Computed values

crystal; symmetry; theory; real permittivity ε′ at 633 nm; Im(ε) at 633 nm
Fe₃Rh₄In; P4/mmm, tetragonal; r2SCAN; 6.5; 28
Ti₃Rh₂Cu; P4/mmm, tetragonal; r2SCAN; -2.0; 14
Mn₂CrO₆; P3̄1m, trigonal; r2SCAN+U; 7.3; 2.5
La4MgCo; F-43m; r2SCAN; -12; 25
Zr₂TaRu₃; Cmmm, orthorhombic; r2SCAN; 8.7; 22
SrRh₄Si₄; P4₂/nmc, tetragonal; r2SCAN; 2.1; 15
LaTiGe; I4/mmm, tetragonal; r2SCAN; 5.0; 17
Hf3TaSb; C2/m; r2SCAN; 5.2; 25
TaCoGa; P6̄m2, hexagonal; r2SCAN; 12; 24
La₂PdPt; P2₁/m, monoclinic; r2SCAN; 0.37; 15
La2AuZn16; R3m; r2SCAN; -5.6; 31
Ni₈GaP₂; P1̄, triclinic; r2SCAN; -2.9; 18
Zr6CoAu2; P-62m; r2SCAN; -6.1; 21
HfTiMoAl; F4̄3m, cubic; r2SCAN; 3.7; 20
SrY₂Sn₉; P4/mmm, tetragonal; r2SCAN; -24; 22
Y3Ag4Sn4; Immm; r2SCAN; 7.4; 20
LaGa₂Al; Cmcm, orthorhombic; r2SCAN; -11; 30
Ti₆GeSi₂; P6̄2m, hexagonal; r2SCAN; -5.8; 17
BaLaIn₂; P4/mmm, tetragonal; r2SCAN; -8.7; 21
ScCmO₄; P4/mmm, tetragonal; r2SCAN; 1.8; 5.5
SrAu₂In₂; I4/mmm, tetragonal; r2SCAN; -14; 17
Sr₂Ag₃In₄Ge; P4̄m2, tetragonal; r2SCAN; -9.7; 14
Fe₂NiB₂; P4/mbm, tetragonal; r2SCAN; 1.1; 20
BaRh; Pnma; r2SCAN; 4.6; 20
HfMnNi₆; P4/mmm, tetragonal; r2SCAN; 5.4; 32
Na₄AuTl; Fmmm, orthorhombic; r2SCAN; -14; 16
NbPd₇; I4/mmm, tetragonal; r2SCAN; -11; 32
Ti₆AlSn; P6̄m2, hexagonal; r2SCAN; 2.4; 26
MnFeIrAl; F4̄3m, cubic; r2SCAN; 7.3; 23
MoPd5Pt2; Pbam; r2SCAN; -22; 36
MnCoNiSi; F4̄3m, cubic; r2SCAN; 14; 11
Sr₂MgPd₄Si₃; P4̄m2, tetragonal; r2SCAN; -8.8; 11